According to GGA-PBEsol, Mg2FeH6 (Fm-3m) has a formation energy of -0.4 eV per atom. As measured, Mg2FeH6 (Fm-3m) has a formation enthalpy of -247.2 kJ/mol, or -0.2847 eV/atom.
According to r2SCAN meta-GGA, Zr3H4 (Fd-3m) has a formation energy of -0.5 eV per atom.
At the r²SCAN+U level, VTiLiO4 (P41) shows a formation energy of -2.8 eV per atom.
At the r2SCAN meta-GGA level, MnLi2N3 (Cmc21) shows a formation energy of -0.2 eV per atom.